First-principles data

MGGAC gives FePdNi$_{4}$ (P$\bar{3}$m1, no. 164) ((1,1) superlattice) a net moment of 1.02 μB per atom.
PBEsol predicts that In$_{4}$AlBP$_{2}$Bi$_{4}$ (C222, no. 21) ((1,1) superlattice) has an energy of formation of 0.17 eV per atom.
OFR2 gives Ca$_{2}$LiCdGa$_{6}$ (P$\bar{4}$m2, no. 115) ((1,1) superlattice) (remark: doubtful: it includes the strain energy of another functional's geometry) an energy of formation of -0.40 eV per atom.
PBEsol predicts that PtGeO (Pca2$_{1}$, no. 29) has an energy of formation of -0.86 eV per atom.
PBEsol gives HfMn$_{2}$Co$_{2}$Zn (Imm2, no. 44) ((1,1) superlattice) (remark: not the ground state) a bulk modulus of 196 GPa.
rVV10 predicts that a 2D slab of Ni$_{3}$GaTe$_{2}$ has a density of states within about 0.2 eV of the Fermi level of 0.669 states/eV per atom.
r2SCAN gives ScNi$_{4}$Au (F$\bar{4}$3m, no. 216) a density of states within about 0.4 eV of the Fermi level of 1.012 states/eV per atom.
SevenNet-l3i5 (machine-learned potential) predicts that Zr$_{3}$Pt$_{2}$Ni (P2$_{1}$/m, no. 11) has an energy of formation of -0.87 eV per atom.